DFT results

Crystal & Case & Method & Remark & Result \\
\hline
SiH$_{4}$* → SiH$_{3}$* + H* on Ru(0001) already carrying 11.8 × 10¹⁴ F adatoms/cm² & slab cell with a surface area of 1.02 nm² & optB88-vdW//rev-vdW-DF2 & the same calculation in rev-vdW-DF2 missed its lab check on clean surfaces' barriers; an adsorbed state may be short-lived; the barrier may be too high, as the path starts above the reactants' lowest state; the layer rearranges into a higher form than its reference, and a lower one may exist; a lower path, on which other bonds change too, may exist; the barrier may be too low, as DFT didn't follow the whole path & activation energy of the reverse reaction from the separately adsorbed products 0.87 eV \\
the reaction Si2H6* → 2 SiH3* on Si-terminated IrSi(011) (axes b < a < c) precovered with 7.6 Si per nm² & 1.57 nm² cell & RPBE//rev-vdW-DF2 & - & activation energy of the reverse reaction from the separately adsorbed products 1.80 eV; E$_{TS}$ relative to the gas-phase reactant 0.98 eV \\
dissociation of adsorbed SiH$_{2}$I$_{2}$ into adsorbed SiHI$_{2}$ and H on CH$_{2}$CHCH$_{2}$-precovered Co/Si-terminated CoSi(100) (3.4 CH$_{2}$CHCH$_{2}$/nm²) & slab cell with a surface area of 1.17 nm² & rev-vdW-DF2 & this method missed its lab check on clean surfaces' barriers; the layer rearranges into a higher form than its reference, and a lower one may exist & activation energy of the reverse reaction from the separately adsorbed products 0.14 eV; E$_{TS}$ relative to the gas-phase reactant -1.49 eV \\
reaction Si3H8* → SiH3SiHSiH3* + H* on Si-terminated MnP-type RhSi(011) (axes b < a < c) precovered with 4.4 CH2CHCH2 per nm² & slab cell with a surface area of 1.58 nm² & r2SCAN+rVV10//rev-vdW-DF2 & the same calculation in rev-vdW-DF2 missed its lab check on clean surfaces' barriers; the layer rearranges into a higher form than its reference, and a lower one may exist; a pose with a barely broken bond is lower; an adsorbed state may be short-lived; the saddle has no imaginary mode on a rigid slab; the barrier may be too low, as DFT didn't follow the whole path & activation energy of the reverse reaction from the separately adsorbed products 2.02 eV \\
reaction CN* → C* + N* on Ru/Si-terminated CsCl-type RuSi(110) precovered with 14.4 Si per nm² & slab cell with a surface area of 0.97 nm² & optB88-vdW//rev-vdW-DF2 & the same calculation in rev-vdW-DF2 missed its lab check on clean surfaces' barriers; the surface itself rearranges; only an estimate, as no saddle converged & activation energy of the reverse reaction from the separately adsorbed products 2.99 eV; ΔE$_{a}$,app (covered − clean), with gas-phase reference states -0.97 eV \\
the reaction SiH3Cl* → SiH3* + Cl* on Ni/Si-terminated NiSi(111) precovered with 1.9 (Cp) per nm² & 1.54 nm² cell & rev-vdW-DF2 & this method missed its lab check on clean surfaces' barriers & activation energy of the reverse reaction from the separately adsorbed products 1.48 eV; E$_{TS}$ relative to the gas-phase reactant -0.36 eV \\
surface reaction SiH$_{2}$Cl$_{2}$* → SiH$_{2}$Cl* + Cl* over Si-terminated NiSi$_{2}$(111) with a preadsorbed Cl density of 8.7 per nm² & slab cell with a surface area of 1.15 nm² & optB88-vdW//rev-vdW-DF2 & the same calculation in rev-vdW-DF2 missed its lab check on clean surfaces' barriers; the surface itself rearranges; the layer rearranges into a higher form than its reference, and a lower one may exist; the barrier may be too high, as the path starts above the reactants' lowest state & activation energy of the reverse reaction from the separately adsorbed products 1.42 eV \\
the reaction Si2H6* → 2 SiH3* on Si-terminated PtSi(011) (axes b < a < c) precovered with 15.8 Si per nm² & 1.58 nm² cell & optB88-vdW//rev-vdW-DF2 & the same calculation in rev-vdW-DF2 missed its lab check on clean surfaces' barriers; the surface itself rearranges; the layer rearranges into a lower form than its reference; the search may have missed a lower arrangement of the layer & activation energy of the reverse reaction from the separately adsorbed products 2.71 eV \\
reaction SiH3Cl* → SiH3* + Cl* on Si-terminated tetragonal MoSi2(112) precovered with 3.6 (Cp) per nm² & slab cell with a surface area of 1.65 nm² & rev-vdW-DF2 & this method missed its lab check on clean surfaces' barriers; the layer rearranges into a higher form than its reference, and a lower one may exist; the barrier may be too high, as the path starts above the reactants' lowest state; the search may have missed a lower arrangement of the layer & activation energy of the reverse reaction from the separately adsorbed products 1.56 eV \\
the reaction Si3H8* → SiH3SiHSiH3* + H* on Si-terminated Mo3Si(110) precovered with 3.0 CO per nm² & 1.35 nm² cell & RPBE//rev-vdW-DF2 & an adsorbate has partly split & activation energy of the reverse reaction from the separately adsorbed products 0.87 eV \\
dissociation of Si$_{3}$H$_{8}$* into SiH$_{3}$SiH$_{2}$* and SiH$_{3}$* on the Si-terminated TaSi$_{2}$(10$\bar{1}$2) slab precovered by CH$_{3}$ at 7.9 per nm² & slab cell with a surface area of 1.53 nm² & r2SCAN+rVV10//rev-vdW-DF2 & the same calculation in rev-vdW-DF2 missed its lab check on clean surfaces' barriers; the surface itself rearranges; the layer rearranges into a higher form than its reference, and a lower one may exist; an adsorbed state may be short-lived; the layer has a lower arrangement that the search missed; counts from the reactant's rearranged layer; the top may be too high, as its layer is in a higher form than the reactant's; further bonds break past the saddle & activation energy of the reverse reaction from the separately adsorbed products 2.28 eV \\
reaction Al(CH3)3* → Al(CH3)2* + CH3* on Al-terminated γ-TiAl(110) precovered with 4.4 N(CH3)2 per nm² & slab cell with a surface area of 1.37 nm² & r2SCAN+rVV10//rev-vdW-DF2 & the same calculation in rev-vdW-DF2 missed its lab check on clean surfaces' barriers; the layer rearranges into a higher form than its reference, and a lower one may exist; the saddle has no imaginary mode on a rigid slab; the slab's lower magnetic state isn't used & activation energy of the reverse reaction from the separately adsorbed products 1.47 eV \\
H$_{2}$* + F* → HF* + H* over Rh(111) at an F precoverage of 11.9 per nm² & slab cell with a surface area of 1.01 nm² & RPBE//rev-vdW-DF2 & an adsorbed state may be short-lived & activation energy of the reverse reaction from the separately adsorbed products 2.03 eV \\
elementary step H$_{2}$O$_{2}$* + O* ⟶ OOH* + OH* on O-precovered Mo(110) at 10.7 O per nm² & slab cell with a surface area of 1.12 nm² & optB88-vdW//rev-vdW-DF2 & the same calculation in rev-vdW-DF2 missed its lab check on clean surfaces' barriers; a bond is so stretched that an adsorbate may be little more than its pieces; a pose with a barely broken bond is lower; includes a transfer of charge that depends on the cell, and is probably overstated; an adsorbed state may be short-lived; the layer has a lower arrangement that the search missed; the layer rearranges into a higher form than its reference, and a lower one may exist; only an estimate, as no saddle converged & activation energy of the reverse reaction from the separately adsorbed products 1.18 eV \\
the reaction Si3H8* → SiH3SiH2SiH2* + H* on Si-terminated NbSi2(10-12) precovered with 7.8 CH3 per nm² & 1.53 nm² cell & rev-vdW-DF2 & this method missed its lab check on clean surfaces' barriers; the surface itself rearranges; an adsorbed state may be short-lived; may include a further rebuilding of the surface; getting through the layer probably has a higher barrier; the top lies below the separated reactants or products & activation energy of the reverse reaction from the separately adsorbed products 0.29 eV \\
the reaction CH3OH* → CH3* + OH* on Ir(111) precovered with 7.8 CO per nm² & 1.03 nm² cell & RPBE//rev-vdW-DF2 & the layer rearranges into a higher form than its reference, and a lower one may exist; a lower path, on which other bonds change too, may exist & activation energy of the reverse reaction from the separately adsorbed products 1.87 eV; E$_{TS}$ relative to the gas-phase reactant 3.10 eV; ΔE$_{a}$,app (covered − clean), with gas-phase reference states 0.87 eV \\
HCl* → Cl* + H*, IrAl(110), Al/Ir-terminated, 7.8 Cl·nm⁻² pre-adsorbed & slab cell with a surface area of 1.02 nm² & RPBE//rev-vdW-DF2 & the layer rearranges into a higher form than its reference, and a lower one may exist; the barrier may be too high, as the path starts above the reactants' lowest state & activation energy of the reverse reaction from the separately adsorbed products 0.71 eV \\